Calculations on Mn3Fe in Cmcm with r²SCAN yield an imaginary part of the dielectric constant due to interband transitions at 3 eV of 19 and an imaginary part of the dielectric constant due to interband transitions at 5 eV of 7.0.
Calculations on CsNa2BSe3 in Pmmn with r²SCAN+rVV10 yield a V_zz at the Cs nucleus of -8.80 ×10²¹ V/m², a (V_xx − V_yy)/V_zz at the Cs site of 0.22, a size of the Cs NMR quadrupolar coupling C_Q of 0.730 MHz, a highest Cs NQR frequency of 0.156 MHz, a V_zz at the Na nucleus of 0.66 ×10²¹ V/m² and a (V_xx − V_yy)/V_zz at the Na site of 0.09.
Calculations on LaRhGe2 in Immm with r²SCAN yield a resistivity–mean free path product along the worst axis of 76.8 ×10⁻¹⁶ Ω m².
Calculations on NaSn in I4_1/acd with r²SCAN shifted to the HSE06 gap yield a calculated absorption threshold measured from the band-gap energy of 0.25 eV, a direct absorption edge (α = 10 μm⁻¹) of 1.28 eV, a direct absorption coefficient at 589 nm of 88 per μm and a limiting efficiency of a 0.5-micrometre-thick solar cell based on the direct absorption spectrum of 20.7 %.